crystal  symmetry  case  theory  remark  result
amorphous SiO2 of low density  -  one CH4 molecule, at one cell's bottleneck, in a ring of 10 Si and 10 O atoms, centred 2.79 Å from the nearest atom of the undisturbed glass, closest contact H to O 2.42 Å  r2SCAN+rVV10  the glass is a bond-switching model  jump length across the barrier 5.4 Å; largest net host-atom displacement for the hop across the barrier 0.1 Å; ΔE‡ for that one hop from the shallower to the deeper site (coarser settings) 0.25 eV; saddle-point energy of that single hop relative to its lower-energy endpoint (lower-precision settings) 0.28 eV
cubic In₂O₃  -  Ni replacing In (Ni_In), charge 0, spin 1/2, on the In site with 6 O at a mean 2.18 Å, about Ci symmetry, nucleus: O with 3 In at 2.11 to 2.17 Å and 1 Ni at 2.18 Å, 2.18 Å from the atom with the most spin, mean of 2 alike  r2SCAN on HSE06 geometries  in a test radical the isotropic part was over 25% off the all-electron value  ¹⁷O hyperfine coupling (A_xx + A_yy + A_zz)/3 -54.1 MHz; ¹⁷O anisotropic hfi parameter (A∥ − a)/2 -14.3 MHz
amorphous ZrO₂ film on amorphous SiO₂  -  O atom (bonded to 2 Si at 1.63 Å with an angle of 130°; 5.9 Å into the amorphous SiO2 from the interface) in a stack  r2SCAN ΔSCF on HSE06 geometries  atoms' shifts narrowly missed their lab check; one small model of the interface; includes this model's interface dipole  O 1s core-level shift with respect to the mean binding energy in the a-ZrO₂ interior 2.10 eV
N on O's site in amorphous InGaZnO4  -  at an O site originally bonded to Ga at 2.02 Å, In at 2.11 Å, In at 2.16 Å, In at 2.29 Å, Fermi level at the conduction band minimum, against ½N2 and ½O2  HISS  a learned potential made the glass; not checked against measurements, and a related check on crystals missed; one site in one model  ΔE_f (charge -1) 3.82 eV
C2 bound to the Si-terminated (210) face of HfSi (unit cell with b < c < a)  -  -  RPBE//rev-vdW-DF2  the same calculation in rev-vdW-DF2 missed its lab check  reaction energy of formation from gaseous CH₄ and gaseous H₂ 4.00 eV
the gas-phase dissociation SiH(OH)2 → Si(OH)2 + H  -  -  r2SCAN-D4//ωB97X-D3(BJ)  not checked against measurements  dissociation energy at 0 K 1.95 eV
4H-SiC  -  C vacancy defect complexed with Ti replacing Si (Vac_C–Ti_Si), 4H polytype, charge +1, spin 1/2, on the hexagonal site of C and the quasi-cubic site of Si, about Cs symmetry, nucleus: Si with 4 C at 1.89 to 1.91 Å, 3.37 Å from the atom with the most spin  r2SCAN on HSE06 geometries  -  site spin magnetisation (Voronoi-cell integration) 0.004 electrons
the reaction Ru(dmpd)* → Ru(CH3C(CH2)CC(CH2)CH3)* + H* on Ru(10-11)  -  dmpd: 2,4-dimethylpentadienyl  harmonic transition-state theory on r2SCAN+rVV10//rev-vdW-DF2  the same calculation in rev-vdW-DF2 missed its lab check on barriers  log10 k_f(200 °C) in s⁻¹ 5.5; log10 k_f(300 °C) in s⁻¹ 6.8; log10 k_f(400 °C) in s⁻¹ 7.8; log10 of the backward rate constant in site⁻¹ s⁻¹ at 300 °C and unit coverages 3.1
α-PbO₂-type (TiO₂)_16 cell with 1 × Ca_Ti and 1 × V_O  -  most stable of the configurations tested, unstressed, P1 space group  r2SCAN+rVV10  not checked against measurements; the α-PbO2-type cell is partly reconstructed; the α-PbO2-type cell's phonons weren't tested  smallest of the lattice parameters a, b and c 4.557 Å; length of the second-longest cell vector 4.928 Å; maximum cell edge length, max(a, b, c) 5.491 Å; unit-cell volume per formula unit (V/Z) 30.83 Å3; maximum displacement d_max from ideal sites 0.41 Å
MFM capacitor at 0 V (ferroelectric: tetragonal P4mm BaTiO₃ (001), both electrodes: Cr (001))  -  17 cation planes thick, ending in BaO, bcc Cr strained to fit the film, abrupt single-domain model, polarity named as it started, planes counted from the interface that the polarization points away from  r2SCAN+rVV10  not checked against measurements; the film lost most of its polarization as it relaxed  out-of-plane polar cation–anion displacement δ_z in cation plane 1 0.57 Å; out-of-plane polar cation–anion displacement δ_z in cation plane 2 0.25 Å; out-of-plane polar cation–anion displacement δ_z in cation plane 3 0.19 Å; out-of-plane polar cation–anion displacement δ_z in cation plane 4 0.18 Å; out-of-plane polar cation–anion displacement δ_z in cation plane 5 0.13 Å; out-of-plane polar cation–anion displacement δ_z in cation plane 6 0.14 Å
Sc/Ta co-substituted Pca2₁ Hf₀.₅Zr₀.₅O₂ (Sc on 3.12% of cation sites, Ta on 3.12% of cation sites)  -  0 GPa, Hf₁₅Zr₁₅ScTaO₆₄ quasirandom supercell, single configuration  r2SCAN+rVV10  not checked against measurements  unit-cell edge length a 5.245 Å; b lattice parameter 5.033 Å; unit-cell dimension along the c axis 5.058 Å
Nb  Im3̄m  interstitial N (Nᵢ), lowest-energy site, N coordinated by 6 Nb, N from NH₃ with H₂ released  r2SCAN+rVV10 on rescaled r2SCAN geometries  the same calculation in r2SCAN missed its lab check on heats of solution  heat of solution without zero-point correction -1.98 eV; dissolution energy with r2SCAN zero-point correction -2.40 eV
tetragonal GeO₂  -  F replacing O (F_O), q = +1  r2SCAN  such values missed their lab check  initial-state Ge 2p core-level binding-energy shift relative to the perfect crystal, averaged over 2 atoms 2.0 Å from the defect center 0.72 eV; Ge 2p E_B(defective) − E_B(pristine) in the initial-state picture for an atom 2.1 Å from the defect centre 0.57 eV; O 1s E_B(defective) − E_B(pristine) in the initial-state picture for an atom 2.4 Å from the defect centre 0.70 eV; initial-state O 1s core-level binding-energy shift relative to the perfect crystal, averaged over 4 atoms 2.6 Å from the defect center 0.42 eV; initial-state O 1s core-level binding-energy shift relative to the perfect crystal, averaged over 4 atoms 2.7 Å from the defect center 0.43 eV; initial-state O 1s core-level binding-energy shift relative to the perfect crystal, averaged over 2 atoms 2.9 Å from the defect center 0.37 eV
gaseous Li(acnac)  -  acnac: 4-methylamino-3-penten-2-onato  PBE0-D3(BJ)  -  r(Li-N) between the central atom and the ligand 1.873 Å; r(Li-O) between the central atom and the ligand 1.746 Å; IAO atomic charge at the Li center 0.86 e; atoms-in-molecules (AIM) charge of the central Li atom 0.90 e
second transition state in the aqueous cleavage of the Si-H bond of Si(SiH3)(PH2)(OH)-H (a cluster model of silicon with phosphorus) by HF  -  3 further explicit waters, etchant at 1 mol/L, associative path; at this point: Si-H breaks and H transfer  B3LYP-D4/C-PCM  -  length of the Si–H bond to the leaving group 1.778 Å; modulus of the imaginary frequency ω_i 924 cm^-1
gaseous BMeI2⁻  -  doublet, anion of: diiodo(methyl)borane  ωB97X-D3(BJ)  -  Hirshfeld partial charge on boron -0.15 e; net Hirshfeld charge on the Me ligand -0.23 e; Hirshfeld charge per I atom -0.31 e; Hirshfeld spin population on the B atom 0.65; Hirshfeld spin population on CH₃ 0.11; Hirshfeld ρ_s per I atom 0.12
Si(OH)₃-OSiH₃ + OH⁻ + N(CH₃)₄⁺ reaction (aqueous, Si-O cleavage, SiO₂ cluster model)  -  explicit solvation by 3 extra waters, 1 molar etchant in preassociated form, associative channel  LC-ωPBE-D3(BJ)/SMD//B3LYP-D4  this method missed its lab check; the change with temperature is unreliable  log10(k_Eyring/s⁻¹) per bond at 80 °C with 1 mol/L pre-associated etchant 4.2
an isolated pair of neutral H and Sc atoms  -  lowest electronic state found, head-on collision, by centre-of-mass energy  scalar-relativistic ωB97M-V  not checked against measurements  minimum internuclear distance at a collision energy of 1 eV 1.173 Å; minimum internuclear distance at a collision energy of 3 eV 1.071 Å; minimum internuclear distance at a collision energy of 10 eV 0.870 Å; minimum internuclear distance at a collision energy of 30 eV 0.651 Å; minimum internuclear distance at a collision energy of 100 eV 0.4397 Å; minimum internuclear distance at a collision energy of 300 eV 0.2756 Å
an isolated pair of neutral Kr and Tc atoms  -  lowest electronic state found, relative to the separate atoms  scalar-relativistic MP2  not checked against measurements  interaction energy at a separation of 3 Å 0.251 eV
amorphous Al₂O₃ with 7.2 OH per 100 Å² of surface  -  reaction [C11H19O2]* + MoO2Cl2 → Cl* + [C11H19O2]MoO2Cl* at a full inhibitor layer of 2,2,6,6-tetramethyl-3,5-heptanedione (enol) (bound by Hthd + OH* → C11H19O2* + H2O; 1.8 per nm²), less one molecule per cell,, 1.11 nm² of surface per supercell  optB88-vdW//r2SCAN+rVV10  not checked against measurements; one patch of a glass that a learned potential made; the slab has a lower form  saddle-point energy relative to the isolated reactants -0.34 eV; activation barrier relative to the adsorbed state 1.37 eV
free-standing HfO₂ slab (parent phase: monoclinic P21/c, orientation: (100), cation layers: 6)  -  after adsorption of 1 HF per 27 Å² on each of the two surfaces  PBEsol on r2SCAN+rVV10 geometries  not checked against measurements  γ_surf (mean of both faces, relative to the crystal and free HF at 0 K) 0.48 J/m2; E_form from bulk monoclinic P21/c and free molecular HF at 0 K 135.6 meV per cation; E_ads per HF on the clean slab (negative if exothermic) -2.268 eV
ZrCp(NMe2)3 adsorbed on bare RuAl(110)  -  molecularly adsorbed at 1.00 per nm²  r2SCAN+rVV10  this method missed its lab check  adsorption energy (negative if bound) -3.02 eV
O1 Zn1  P6₃mc  basal Shockley partial with an angle of 90° between its Burgers vector and line direction, Burgers vector 1/3⟨1-100⟩, line along ⟨11-20⟩, glide plane (0001), core structure: glide set, unreconstructed, dipole array with cores 15 Å apart  r2SCAN  this method missed its lab check; the cell has little or no gap, so it may not be converged  ΔE_core per unit dislocation length, referenced to the structure most stable in r2SCAN, averaged over the O-core and Zn-core dislocations 0.018 eV/Å
amorphous Ta₂O₅ with 4.7 OH per 100 Å² of surface  -  bis(ethylcyclopentadienyl)ruthenium adsorbed on a full inhibitor layer of ethanol (bound by EtOH + OH* → C2H5O* + H2O; 4.7 per nm²), 1.27 nm² supercell, gas pressure 10 Pa  transition-state theory on rev-vdW-DF2//r2SCAN+rVV10  not checked against measurements; one patch of a glass that a learned potential made; the slab has a lower form; with estimated vibrations  log10 of the fractional coverage of physisorbed or chemisorbed intact molecules in equilibrium with the gas at 250 °C, not counting reactions -9.8